Simulation summary

With r2SCAN, we obtain for orthorhombic Ca2BN2Cl (Pnma) a magnetic moment of 0.00 μB/atom.
Calculations on triclinic MgMn8Si10O30 (P1) with r2SCAN yield a shear modulus G of 43 GPa and an elastic modulus (E) of 114 GPa.
With r2SCAN, we obtain for the (010) surface of ScAl3N4 (Cm) a valence band maximum below the vacuum level of 5.01 eV.
Calculations on Li3ScCl6 (C2) with r2SCAN yield a magnetic moment of 0.00 μB/atom.
With r2SCAN, we obtain for MnIr2 (Cmcm) a bulk modulus B0 of 252 GPa.
Calculations on chalcopyrite cadmium germanium phosphide (I-42d) with the relaxation of a second structure type (r2SCAN) yield a DFT energy gap shift ΔEg (initial phase → α-NaFeO2-type polymorph) of -1.25 eV and a volumetric change ΔV/V on adopting the α-NaFeO2 structure type of -17.9 %.
Calculations on the orthorhombic ordered CdSe0.25S0.75(210) surface (Pmn2_1) with r2SCAN+rVV10 yield a γ_surf of 0.50 J m-2.
Calculations on triclinic ordered TeBrCl (P1) with HSE06 yield a calculated minimum vertical gap between the valence and conduction bands of 2.04 eV.
Calculations on tetragonal Zr4WC4 (I4/m) with r2SCAN yield a density ρ of 8.06 g/cm^3, an energy relative to the most stable decomposition products of 133 meV/atom, an energy of cohesion of 7.56 eV/atom and a DOS at EF of 0.38 per eV per atom.
With DD-r2SCANH with spin-orbit coupling, we obtain for tetragonal KMgBi (P4/nmm) a difference between the lowest direct and fundamental band gaps (E_dir − Eg) in DD-r2SCANH of 0.00 eV.
With r2SCAN, we obtain for tetragonal Fe3Co4Al (P4/mmm) a ΔEf of -0.31 eV/atom.
Experiment gives ZrFe2 (Fd-3m) a density of 7.614 g/cm³ (C15 Laves, polycrystal, X-ray density). With r2SCAN, we obtain for MgCu2-type ZrFe2 a density ρ of 7.53 g/cm^3, an energy of cohesion of 5.21 eV/atom and a DOS at EF of 0.603 per eV per atom.
With PBEsol+DMFT at 600 K with a fixed double counting, paramagnetic, we obtain for ullmannite-type PdSbS a DMFT gap in the paramagnetic phase of 0.0 eV, a ratio of the DMFT effective mass to the band mass of 1.04, a Sommerfeld parameter γ per f.u. in dynamical mean-field theory (DMFT) of 1.9 mJ/(mol K²), a largest instantaneous local magnetic moment along one axis from DMFT of 0.82 μ_B and a largest persistent on-site moment along one axis in the paramagnetic DMFT solution of 0.00 μ_B.
Calculations on monoclinic CsSc2Cl7 (P2_1/m) with HSE06 yield a calculated electronic band gap of 4.69 eV.
Calculations on the sarcopside-type nickel phosphate(102) surface with r2SCAN+U yield a γ_surf of 0.70 J m-2.
Calculations on YAgHg2F8 (I-4m2) with r2SCAN yield a ΔEf of -2.47 eV/atom.
With r2SCAN+U, we obtain for monoclinic CrVW2O8 (C2/m) a shear modulus G of 113 GPa and an elastic modulus (E) of 292 GPa.
With r2SCAN, we obtain for orthorhombic CaAl2Se2S2 (Ama2) a density ρ of 3.17 g/cm^3, an energy relative to the most stable decomposition products of 13 meV/atom and an energy of cohesion of 4.40 eV/atom.
Calculations on the cubic TaRe(210) surface (Pm-3m) with r2SCAN yield a γ_surf of 3.81 J m-2.
With diffusion Monte Carlo on cohesion (with LDA's fixed nodes, against r2SCAN+rVV10), we obtain for monoclinic LiHC2O2 (P2_1/c) a diffusion Monte Carlo correction to the cohesive energy of -0.03 eV/atom.
With HSE06, we obtain for tetragonal ordered BeTe0.75Se0.25 (P-4m2) a calculated electronic band gap of 2.63 eV.
Calculations on LiSiB (F-43m) with derived from r2SCAN and from AFQMC on cohesion (with the RPA's size correction) yield a cohesive energy per unit volume (AFQMC) of 0.414 eV/Å³.
With r2SCAN, we obtain for gadolinium zirconate pyrochlore a maximum local magnetic moment of 6.86 μ_B, a volume magnetization μ0M of 0.00 T and an E(lowest non-FM order) − E(FM) of -2 meV per magnetic atom.
Calculations on sulvanite-type copper vanadium telluride with an optimally tuned hybrid (PBE-based) yield a tuned SR EXX fraction of 14.4 % and a position variance ⟨r²⟩ − ⟨r⟩² of the tuning Wannier function of 3.26 Å².
With HSE06, we obtain for orthorhombic TbCrSe3 (Pnma) (remark: 4f levels left out) a calculated electronic band gap of 0.76 eV.
Calculations on cubic Rb2LiTlF6 (Fm-3m) with r2SCAN yield a bulk modulus B0 of 45 GPa.
With r2SCAN, we obtain for NiAs-type titanium monoantimonide (P6_3/mmc) a shear modulus G of 48 GPa and an elastic modulus (E) of 122 GPa.
Calculations on orthorhombic CaFeO(AsO4) (P2_12_12_1) with r2SCAN+U yield a maximum local magnetic moment of 3.83 μ_B, a volume magnetization μ0M of 0.00 T and an E(lowest non-FM order) − E(FM) of -82 meV per magnetic atom.
With HSE06 with spin-orbit coupling, we obtain for rhombohedral Rb3TaTe3Se (R3m) a minimum direct gap minus fundamental gap from HSE06 with spin-orbit coupling of 0.00 eV and a HSE06 band gap reduction due to spin-orbit coupling of 0.12 eV.
With r2SCAN+rVV10, we obtain for monoclinic SiI2Br (C2/m) a magnetic moment of 0.00 μB/atom.
Calculations on Li4TaO4 (I4/m) with r2SCAN yield a magnetic moment of 0.00 μB/atom.
Experimentally, V6C5 (phase not stated) has a band gap of 0 eV (metallic, no gap). With PBEsol+DMFT at 600 K with a fixed double counting, paramagnetic, we obtain for V6C5 (P3112) a DMFT gap in the paramagnetic phase of 0.0 eV, a ratio of the DMFT effective mass to the band mass of 1.20, a Sommerfeld parameter γ per f.u. in dynamical mean-field theory (DMFT) of 14.8 mJ/(mol K²), a largest instantaneous local magnetic moment along one axis from DMFT of 1.74 μ_B and a largest persistent on-site moment along one axis in the paramagnetic DMFT solution of 0.13 μ_B.